Simulation summary

* h-boron nitride, Be_B–N_B complex, at the measured lattice, charge 0, spin 1/2, about Cs symmetry, nucleus: N with 3 N at 1.34 to 1.40 Å, part of the defect and with the most spin: PBEsol on HSE06 geometries ¹⁴N isotropic hyperfine coupling constant 17.6 MHz, ¹⁴N anisotropic hyperfine constant b (A∥ = a + 2b) 26.4 MHz, ¹⁴N quadrupole coupling constant e²qQ/h -5.89 MHz, ∫(ρ↑ − ρ↓) dV over the atom's Voronoi cell 0.380 electrons